{"compound": "bare NiSi(010), in the setting Pnma, whose b is the shortest axis", "system": "surface Ni atom (bonded to 4 Si, and to C and Zn of the adsorbate; 0.3 Å above the adsorbate-free surface's top heavy atom) beside intact adsorbed ZnEt2, coverage 0.44 per nm²", "method": "PBEsol ΔSCF on r²SCAN+rVV10 geometries", "remark": "its lab check passed, but had no case like this; the thin slab distorts; the surface is metastable, as it has a lower form; at best metastable, as a reacted form is lower", "Ni 2p3/2 relative binding energy (substrate line set to zero) [eV]": -0.61}